Simulation summary

r2SCAN+U predicts that Rb2MnU3O11 (rubidium manganese uranium oxide) (R-3c) has a first-neighbor distance r(U–O) of 1.91 Å, a first-neighbor distance r(Mn–O) of 2.20 Å and a first-neighbor distance r(Rb–O) of 2.86 Å. r2SCAN+rVV10 predicts that TlHg2InCl4 (thallium mercury indium chloride) (P1) has a first-neighbor distance r(In–Cl) of 2.36 Å, a smallest mercury–mercury separation d_min of 3.15 Å and a first-neighbor distance r(Tl–Cl) of 3.19 Å. r2SCAN+rVV10 predicts that C9H8BrN3O (P-1) has a first-neighbor distance r(C–H) of 1.08 Å, a smallest nitrogen–nitrogen separation d_min of 1.14 Å, a first-neighbor distance r(C–O) of 1.22 Å, a smallest carbon–carbon separation d_min of 1.38 Å and a first-neighbor distance r(C–Br) of 1.89 Å. r2SCAN+rVV10 predicts that Pa2InSb3 (protactinium indium antimonide) (P-4m2) has a first-neighbor distance r(In–Sb) of 3.04 Å and a first-neighbor distance r(Pa–Sb) of 3.10 Å.